formula  symmetry  functional  formation energy [eV/atom]  experimental value
YbKSiS4  P21, monoclinic  r2SCAN meta-GGA  -1.51  -
γ-tungsten oxide (W18O49)  -  r2SCAN+rVV10, corrected for spin-orbit coupling  -2.31  formation enthalpy -13800 kJ/mol, or -2.13 eV/atom (monoclinic)
In3AgK2Se6  C2/c, monoclinic  rev-vdW-DF2  -0.73  -
Mn2BaP2  I4/mmm, tetragonal  rev-vdW-DF2  -0.83  -